Calculated properties

Formula, Symmetry, System, Method, Remark, Result
TiPt8, I4/mmm, "platinum-site gold (next to 11 Pt and 1 Ti), 6.25% Au doping", r2SCAN-L, -, density of states within about 0.4 eV of the Fermi energy 0.809 states/eV per atom
Ba2VS4, P21/m, "neutral barium-site vacancy (11-fold site), calculated in a cell of 28 atoms", r2SCAN+D3(BJ)-ATM, -, density of states within about 0.4 eV of the Fermi energy 0.304 states/eV per atom; spin polarization ratio near the Fermi energy 73.29 %; total spin moment ms of the cell 1.999 μ_B; largest local spin magnetic moment μ_spin 0.838 μ_B
Ag2RhI6, R-3, -, r2SCAN+D3(BJ), -, computed bandgap energy 0.0 eV
BaCaSb(101), P4/nmm, 12.9-Å-thick slab, vdW-DF2, -, density of states within about 0.2 eV of the Fermi energy 1.019 states/eV per atom
Sn3Sb4, P-43m, -, MS0, -, computed E_LUMO − E_HOMO 0.000 eV
Rb2CdSnCl6, R-3, -, HSE06, -, E_f -1.5 eV per atom
W5CrN6, P3m1, "neutral tungsten-site vacancy (site 5 of 5), 48-atom supercell, referenced to the pure elements", PBEsol, -, energy of formation 2.2 eV
B20 RuGe, P213, "Zr substituting for Ru, 1 in 16", HSE03, doubtful, total spin moment ms of the cell 2 μ_B; largest local spin magnetic moment μ_spin 0.421 μ_B
Sn5Ge7, P2, "germanium-site phosphorus (site 4 of 4), 1-in-14 replacement", PBEsol, -, energy of substitution 0.3 eV
TaNiB(001), Cmcm, 7.6-Å-thick slab, WC, doubtful, density of states within about 0.2 eV of the Fermi energy 0.644 states/eV per atom
Zr2WGe2, P4/mbm, "zirconium-site tantalum, 1-in-12 replacement", HSE06, doubtful: it includes the strain energy of another functional's geometry, energy of substitution 1.2 eV
Ca2Pt4Ga3Al, P-4m2, "neutral calcium self-interstitial, 30-atom supercell, referenced to the pure elements", r2SCAN+SOC, doubtful: it includes the strain energy of another functional's geometry, energy of formation 3.0 eV